Simulation summary

According to r2SCAN, Ta substituting for Sc in C-type Sc₂O₃ (Wyckoff 24d, CN = 6 (O), d_avg = 2.12 Å) has a distance from the Ta atom to its nearest neighbour, O (charge +1) of 1.99 Å, a displacement of the Ta atom from the lattice site (charge +1) of 0.04 Å, a distance from the Ta atom to its nearest neighbour, O (charge 0) of 1.99 Å, a displacement of the Ta atom from the lattice site (charge 0) of 0.31 Å, a distance from the Ta atom to its nearest neighbour, O (charge -1) of 1.98 Å and a displacement of the Ta atom from the lattice site (charge -1) of 0.42 Å.

At the r2SCAN level, Ta at an interstitial site in bixbyite La₂O₃ shows a distance from the Ta atom to its nearest neighbour, O (charge -1) of 2.37 Å.